| compound | symmetry | method | lowest optical phonon at the zone centre (negative if imaginary) [cm⁻¹] |
|---|---|---|---|
| K<sub>3</sub>TaTe<sub>4</sub> | I-43m | PET-OMat-S (machine-learned potential) | 47.46 |